Simulation summary

Calculations on a neutral Mg interstitial in tetragonal SrMg8Ir4 (space group I4/mmm, no. 139) (52 atoms per supercell) with r2SCAN yield a near-Fermi-level density of states (DOS, window half-width ≈ 0.4 eV) of 0.567 states/eV per atom.

With r2SCAN, we obtain for a (100)-oriented surface of orthorhombic Zr2Sn (space group Pnma, no. 62) (film thickness 5.9 Å) a mean NN distance of 2.899 Å, a vertical distance between the film's topmost and bottommost nuclei of 4.731 Å and a shortest interatomic distance d_min of 2.847 Å.

Calculations on a (100)-oriented surface of tetragonal palladium silicide (Pd2Si) (space group P4/nmm, no. 129) (film thickness 3.7 Å) with r2SCAN yield a near-Fermi-level density of states (DOS, window half-width ≈ 0.2 eV) of 0.337 states/eV per atom.

With PBEsol, we obtain for PdSbF6 (space group Fm-3m) a near-Fermi-level density of states (DOS, window half-width ≈ 0.2 eV) of 0.530 states/eV per atom, a G_VRH of 16.12 GPa, a VRH-averaged elastic modulus E of 44.78 GPa, an elastic stiffness constant C11 of 118.2 GPa, an elastic stiffness constant C12 of 41.57 GPa and an elastic stiffness constant C44 of 8.22 GPa.